Q: What does r2SCAN give for BiPO4 (space group No. 88)?
A: The theoretical band gap is 4.2 eV.
Experimentally, BiPO4 (phase not stated) has a band gap of 3.7 eV.

Task: estimate the PBEsol result for In3Pt3PdMg (space group No. 166).
Answer: theoretical band gap 0.0 eV